DFT results

Compound  Space group  Method  net spin moment [μB per atom]
V6O11 (vanadium oxide)  P-1, No. 2  r²SCAN+U  0.5
ScHfNb2C4 (scandium hafnium niobium carbide)  R-3m, No. 166  r²SCAN  0.0
Ba4Ir3C5 (barium iridium carbide)  C2/m, No. 12  r²SCAN  0.0
Mn5Ga3  Cmmm  r²SCAN  0.0
iridium diphosphide  P2_1/c, No. 14  r²SCAN+U+rVV10  0.0
La3Pt8Ga3 intermetallic  C2/m, No. 12  r²SCAN  0.0
Ba4InNbO8 (barium indium niobium oxide)  Cmmm, No. 65  HSE06  0.0
Fe5CoGa2 intermetallic  Pbam, No. 55  r²SCAN  1.8